DFT results

Experimentally, ZnSe (wurtzite, P63mc) at ambient pressure has a band gap of 2.79 eV (0 K). Calculations on wurtzite ZnSe (P63mc) (at 1 GPa) with PBEsol yield a calculated band gap of 1.33 eV. Calculations on tetragonal Pt<sub>5</sub>Co<sub>4</sub> (I4/mmm, tetragonal) with PBEsol yield a calculated band gap of 0.00 eV. Calculations on rhombohedral Ta<sub>2</sub>Sr<sub>3</sub>O<sub>8</sub> (R-3m, rhombohedral) (at the lattice parameters of Ba<sub>3</sub>Ta<sub>2</sub>O<sub>8</sub>) with HSEsol yield a calculated band gap of 5.15 eV. With DD-RSH-CAM, we obtain for KLiPdCl6 (P312) (-2.4% biaxial strain in the (11-20) plane, other dimensions held) a calculated band gap of 4.08 eV.